Simulation summary

compound  symmetry  method  calculated band gap [eV]
Ga2NAs  P-4m2  r2SCAN+SOC  0.00